binary-encounter-Bethe (BEB) theory on G0W0 levels//ωB97X-D3(BJ) run on gaseous SeI, name: selenium monoiodide (remark: not checked against measurements) finished: total electron-impact ionization cross section Q_ion(70 eV) = 9.90 Å², total electron-impact ionization cross section Q_ion(100 eV) = 8.98 Å², total electron-impact ionization cross section Q_ion(200 eV) = 6.44 Å², total electron-impact ionization cross section Q_ion(500 eV) = 3.50 Å², total electron-impact ionization cross section Q_ion(1000 eV) = 2.05 Å²
binary-encounter-Bethe (BEB) theory on G0W0 levels//ωB97X-D3(BJ) run on gaseous Pt(PF3)4, name: tetrakis(trifluorophosphine)platinum (remark: not checked against measurements) finished: total electron-impact ionization cross section Q_ion(70 eV) = 27.8 Å², total electron-impact ionization cross section Q_ion(100 eV) = 29.2 Å², total electron-impact ionization cross section Q_ion(200 eV) = 26.1 Å², total electron-impact ionization cross section Q_ion(500 eV) = 17.0 Å², total electron-impact ionization cross section Q_ion(1000 eV) = 10.7 Å²
binary-encounter-Bethe (BEB) theory on G0W0 levels//ωB97X-D3(BJ) run on gaseous Ru(C4H6)(CO)3, name: (butadiene)tricarbonylruthenium (remark: not checked against measurements) finished: total electron-impact ionization cross section Q_ion(70 eV) = 25.3 Å², total electron-impact ionization cross section Q_ion(100 eV) = 25.0 Å², total electron-impact ionization cross section Q_ion(200 eV) = 20.5 Å², total electron-impact ionization cross section Q_ion(500 eV) = 12.4 Å², total electron-impact ionization cross section Q_ion(1000 eV) = 7.59 Å²
binary-encounter-Bethe (BEB) theory on G0W0 levels//ωB97X-D3(BJ) run on gaseous GeH2F, name: fluorogermyl radical (remark: not checked against measurements) finished: total electron-impact ionization cross section Q_ion(70 eV) = 5.20 Å², total electron-impact ionization cross section Q_ion(100 eV) = 5.11 Å², total electron-impact ionization cross section Q_ion(200 eV) = 4.15 Å², total electron-impact ionization cross section Q_ion(500 eV) = 2.49 Å², total electron-impact ionization cross section Q_ion(1000 eV) = 1.53 Å²
binary-encounter-Bethe (BEB) theory on G0W0 levels//ωB97X-D3(BJ) run on gaseous InCl(NH3), name: amminechloroindium (remark: not checked against measurements) finished: total electron-impact ionization cross section Q_ion(70 eV) = 11.9 Å², total electron-impact ionization cross section Q_ion(100 eV) = 11.5 Å², total electron-impact ionization cross section Q_ion(200 eV) = 9.12 Å², total electron-impact ionization cross section Q_ion(500 eV) = 5.44 Å², total electron-impact ionization cross section Q_ion(1000 eV) = 3.34 Å²
binary-encounter-Bethe (BEB) theory on G0W0 levels//ωB97X-D3(BJ) run on gaseous Mo(NtBu)F2, name: (tert-butylimido)difluoromolybdenum (remark: not checked against measurements) finished: total electron-impact ionization cross section Q_ion(70 eV) = 20.2 Å², total electron-impact ionization cross section Q_ion(100 eV) = 20.2 Å², total electron-impact ionization cross section Q_ion(200 eV) = 16.7 Å², total electron-impact ionization cross section Q_ion(500 eV) = 10.2 Å², total electron-impact ionization cross section Q_ion(1000 eV) = 6.25 Å²
binary-encounter-Bethe (BEB) theory on G0W0 levels//ωB97X-D3(BJ) run on gaseous GeEt4, name: tetraethylgermane (remark: not checked against measurements) finished: total electron-impact ionization cross section Q_ion(70 eV) = 28.7 Å², total electron-impact ionization cross section Q_ion(100 eV) = 27.5 Å², total electron-impact ionization cross section Q_ion(200 eV) = 21.3 Å², total electron-impact ionization cross section Q_ion(500 eV) = 12.2 Å², total electron-impact ionization cross section Q_ion(1000 eV) = 7.33 Å²
binary-encounter-Bethe (BEB) theory on G0W0 levels//ωB97X-D3(BJ) run on gaseous Sb(vinyl)Cl2, name: dichloro(vinyl)antimony (remark: not checked against measurements) finished: total electron-impact ionization cross section Q_ion(70 eV) = 16.5 Å², total electron-impact ionization cross section Q_ion(100 eV) = 15.6 Å², total electron-impact ionization cross section Q_ion(200 eV) = 11.9 Å², total electron-impact ionization cross section Q_ion(500 eV) = 6.71 Å², total electron-impact ionization cross section Q_ion(1000 eV) = 4.00 Å²
binary-encounter-Bethe (BEB) theory on G0W0 levels//ωB97X-D3(BJ) run on gaseous ZrBr3, name: zirconium tribromide (remark: not checked against measurements) finished: total electron-impact ionization cross section Q_ion(70 eV) = 17.3 Å², total electron-impact ionization cross section Q_ion(100 eV) = 16.2 Å², total electron-impact ionization cross section Q_ion(200 eV) = 12.1 Å², total electron-impact ionization cross section Q_ion(500 eV) = 6.80 Å², total electron-impact ionization cross section Q_ion(1000 eV) = 4.05 Å²
binary-encounter-Bethe (BEB) theory on G0W0 levels//ωB97X-D3(BJ) run on gaseous PtCl2(CO), name: carbonyldichloroplatinum (remark: not checked against measurements) finished: total electron-impact ionization cross section Q_ion(70 eV) = 15.6 Å², total electron-impact ionization cross section Q_ion(100 eV) = 15.3 Å², total electron-impact ionization cross section Q_ion(200 eV) = 12.3 Å², total electron-impact ionization cross section Q_ion(500 eV) = 7.30 Å², total electron-impact ionization cross section Q_ion(1000 eV) = 4.45 Å²
binary-encounter-Bethe (BEB) theory on G0W0 levels//ωB97X-D3(BJ) run on gaseous SiFI3, name: fluorotriiodosilane (remark: not checked against measurements) finished: total electron-impact ionization cross section Q_ion(70 eV) = 19.3 Å², total electron-impact ionization cross section Q_ion(100 eV) = 17.9 Å², total electron-impact ionization cross section Q_ion(200 eV) = 13.3 Å², total electron-impact ionization cross section Q_ion(500 eV) = 7.43 Å², total electron-impact ionization cross section Q_ion(1000 eV) = 4.42 Å²
binary-encounter-Bethe (BEB) theory on G0W0 levels//ωB97X-D3(BJ) run on gaseous InOI, name: iodooxoindium (remark: not checked against measurements) finished: total electron-impact ionization cross section Q_ion(70 eV) = 11.1 Å², total electron-impact ionization cross section Q_ion(100 eV) = 10.7 Å², total electron-impact ionization cross section Q_ion(200 eV) = 8.62 Å², total electron-impact ionization cross section Q_ion(500 eV) = 5.19 Å², total electron-impact ionization cross section Q_ion(1000 eV) = 3.19 Å²
binary-encounter-Bethe (BEB) theory on G0W0 levels//ωB97X-D3(BJ) run on gaseous HfCp2Me2, name: bis(cyclopentadienyl)dimethylhafnium (remark: not checked against measurements) finished: total electron-impact ionization cross section Q_ion(70 eV) = 36.4 Å², total electron-impact ionization cross section Q_ion(100 eV) = 34.9 Å², total electron-impact ionization cross section Q_ion(200 eV) = 27.2 Å², total electron-impact ionization cross section Q_ion(500 eV) = 15.7 Å², total electron-impact ionization cross section Q_ion(1000 eV) = 9.49 Å²
binary-encounter-Bethe (BEB) theory on G0W0 levels//ωB97X-D3(BJ) run on gaseous Sn(O)Me, name: methyloxotin (remark: not checked against measurements) finished: total electron-impact ionization cross section Q_ion(70 eV) = 9.17 Å², total electron-impact ionization cross section Q_ion(100 eV) = 8.77 Å², total electron-impact ionization cross section Q_ion(200 eV) = 6.81 Å², total electron-impact ionization cross section Q_ion(500 eV) = 3.94 Å², total electron-impact ionization cross section Q_ion(1000 eV) = 2.37 Å²
binary-encounter-Bethe (BEB) theory on G0W0 levels//ωB97X-D3(BJ) run on gaseous MoH3, name: molybdenum trihydride (remark: not checked against measurements) finished: total electron-impact ionization cross section Q_ion(70 eV) = 7.73 Å², total electron-impact ionization cross section Q_ion(100 eV) = 7.31 Å², total electron-impact ionization cross section Q_ion(200 eV) = 5.62 Å², total electron-impact ionization cross section Q_ion(500 eV) = 3.24 Å², total electron-impact ionization cross section Q_ion(1000 eV) = 1.95 Å²
binary-encounter-Bethe (BEB) theory on G0W0 levels//ωB97X-D3(BJ) run on gaseous Rh(SiH3), name: (silyl)rhodium (remark: not checked against measurements) finished: total electron-impact ionization cross section Q_ion(70 eV) = 12.3 Å², total electron-impact ionization cross section Q_ion(100 eV) = 11.6 Å², total electron-impact ionization cross section Q_ion(200 eV) = 9.01 Å², total electron-impact ionization cross section Q_ion(500 eV) = 5.24 Å², total electron-impact ionization cross section Q_ion(1000 eV) = 3.17 Å²